First-principles data

A vacancy of O next to a vacancy of O in monoclinic ZrO2 (P21/c) (charge -1, spin 1/2, on the O site with 4 Zr at a mean 2.21 Å and the O site with 4 Zr at a mean 2.21 Å, about Ci symmetry, nucleus: Zr with 7 O at 2.05 to 2.28 Å, 4.07 Å from the atom with the most spin, mean of 2 alike) was studied in hybrid DFT (HSE06) (remark: not checked against measurements), where its quadrupole coupling eQVzz/h of ⁹¹Zr equals -23.7 MHz and its field-gradient asymmetry η equals 0.41.